HSE06 on r2SCAN geometries run on F-43m phase of GaSb with Si-for-Ga substitution at 6.25% of the Ga positions (doping level 1.1×10²¹ cm⁻³), ordered neutral dopants, r2SCAN+rVV10 lattice parameters of the pristine host, spin-orbit coupling neglected (remark: this method missed its lab check; the sampled k-points may miss some valleys) finished: increase in the optical gap ΔE_g,opt (undoped host, equal electron density in jellium) = 0.650 eV, optical effective mass m*_opt of the dopant-free host with as many extra electrons and a uniform neutralizing background = 0.201 m₀, Drude plasma frequency of the pristine host with the same electron concentration and a uniform compensating background = 2.75 eV
r²SCAN run on amorphous In-Ga-Zn oxide (In:Ga:Zn = 1:4:1), Ga atom (bonded to 5 O; 2.97 Å from the defect) at interstitial H (charge -1; as H on metal; nearest metals Ga at 1.7 Å, Zn at 1.8 Å, Ga at 2.8 Å, Ga at 3.0 Å and Ga at 3.1 Å) (remark: not checked against measurements; a learned potential made the glass; usually not the lowest form at this charge; without the cell's charged background, about 0.2 eV higher per unit of positive charge; with the core hole its sign may differ) finished: Ga 1s BE shift (initial state only) vs. mean Ga BE of the defect-free film = -0.60 eV, change in the atom's initial-state Ga 1s binding energy on introducing the defect = -0.14 eV
TASK on r2SCAN geometries run on F-43m GaSb containing 5.5×10²⁰ cm⁻³ of Be_Ga defects (3.12% of Ga sites), ordered neutral dopants, r2SCAN+rVV10 lattice parameters of the pristine host, spin-orbit coupling neglected (remark: not checked against measurements) finished: Ω_cell × rms hole–dopant matrix element M_kk′ for k and k′ 0.52 Å⁻¹ apart at 0.30 eV from the band edge = 26 eV Å³
rev-vdW-DF2 run on F at a subsurface interstitial site of Si-terminated Mo3Si(110), weakest-bound F at 10.3 atoms/nm² (7/cell), most stable subsurface site at depth ≤ 2.15 Å, others still adsorbed finished: Δr_max of the host atoms (due to all F in the cell) = 0.47 Å, energy needed to deform the host lattice to accommodate all F atoms in the cell = 3.46 eV
GGA-PBEsol run on orthorhombic TiSi2 in Fddd, randomly distributed substitutional Ta on Ti sites, concentration 36% on the titanium sublattice, 11.9 per 100 sites overall finished: ρ_calc = 6.00 g cm⁻³, ΔV/V_0 vs. the defect-free crystal with equal site count (uncertainty ≥ 0.5 percentage points) = 1.5 %
r2SCAN with semicore states run on amorphous phase of In-Ga-Zn-O with 3:2:1 cation stoichiometry, O atom (bonded to 2 In and 1 Ga at 1.84 to 2.16 Å), pristine, quenched model 7 (remark: such values missed their lab check; a learned potential made the glass) finished: ¹⁷O QCC (C_Q) = 2.56 MHz
ωB97M-V/SMD//B3LYP-D4 run on fifth intermediate in the aqueous cleavage of the Si-N bond of Si(NHSiH3)(NH2)2-NHSiH3 (a cluster model of silicon nitride) by two HF, 3 further explicit waters, etchant at 1 mol/L, its parts already together, associative path; at this point: adduct finished: Si-N Wiberg bond order (bond to the leaving group) = 0.42, IAO atomic charge at the Si centre = 1.79 e, intrinsic atomic orbital (IAO) charge of the departing nitrogen = -0.91 e
r2SCAN with semicore states run on amorphous In-Zn-O with In:Zn = 1:5, O atom (bonded to 4 Zn at 1.92 to 2.02 Å), pristine, quenched model 5 (remark: such values missed their lab check; a learned potential made the glass) finished: ¹⁷O QCC (C_Q) = 1.53 MHz
rev-vdW-DF2 run on SiHI2 on CH3-precovered (4.8 nm⁻²) Si-terminated tetragonal WSi2(112), in-plane cell area 1.24 nm² (remark: this method missed its lab check on clean surfaces; the surface itself rearranges; the layer rearranges into a higher form than its reference, and a lower one may exist; an adsorbed state may be short-lived) finished: E_ads − E_ads(clean surface), positive if weaker = 1.17 eV
rev-vdW-DF2 run on the reaction SiH2CH2CHCH2* → CH2CHCH2* + SiH2* on Ni/Si-terminated NiSi(010) (axes b < a < c) (remark: not checked against measurements) finished: reaction energy with each species adsorbed separately = -0.01 eV
HISS run on V_O near the interfaces of SiO2 on polar-terminated Al0.25Ga0.75N, 1.8 Å from interface 2 into the amorphous SiO2, N-polar (000-1) Al0.25Ga0.75N/SiO2 interface, site with 1 Ga + 1 Si neighbours (remark: one site in one model; a metastable level in HSE06; the defect moves or rebonds away from this site; not converged with the cell's size; the same calculation in HSE06 missed its lab check) finished: thermodynamic charge-state transition energy (+2/+1) from the valence band top of Al0.25Ga0.75N = 3.52 eV, thermodynamic charge-state transition energy (+1/0) from the valence band top of Al0.25Ga0.75N = 1.68 eV
rev-vdW-DF2 run on decomposition of surface-bound CH3CH2I to surface-bound CH2CH2I and H on Mo(110) with 8.9 coadsorbed Cl atoms per nm², in-plane cell area 1.12 nm² (remark: the barrier may be too high, as the path starts above the reactants' lowest state; the layer rearranges into a higher form than its reference, and a lower one may exist) finished: C-H bond length in the transition state (breaking bond) = 1.54 Å, imaginary frequency of the transition state (magnitude, rigid slab) = 904 cm⁻¹, q_ads(TS), net Bader charge = -0.37 e, ZPE correction to E_a,fwd = -0.14 eV